Simulation summary

Crystal, Symmetry, Case, Theory, Remark, Result
orthorhombic Y₃GaSe₂, Immm, (001)-plane biaxial strain: -1%, optB88-vdW, -, N(E) within ~0.2 eV of EF 0.232 states/eV per atom
YAgAs, P-6m2, -, LDA, -, N(E) within ~0.2 eV of EF 0.539 states/eV per atom; avg. Fermi velocity vF 4.555 10⁵ m/s
tetragonal TaMo₅Rh₂, P4̄m2, -, HSE03+SOC, doubtful, N(E) within ~0.2 eV of EF 0.978 states/eV per atom
orthorhombic NbMo₂, Cmcm, -, TPSS, -, N(E) within ~0.2 eV of EF 0.513 states/eV per atom
monoclinic Ba₂AuIn₃, Cm, (001)-plane biaxial strain: +3%, optB86b-vdW, -, N(E) within ~0.2 eV of EF 0.711 states/eV per atom
Nb3B4, Immm, -, HISS, -, N(E) within ~0.2 eV of EF 0.236 states/eV per atom
rhombohedral In₄BAs₅, R3m, -, r²SCAN+SOC, -, N(E) within ~0.2 eV of EF 0.035 states/eV per atom
monoclinic AlNb₄, C2/m, -, r2SCAN, -, N(E) within ~0.2 eV of EF 1.004 states/eV per atom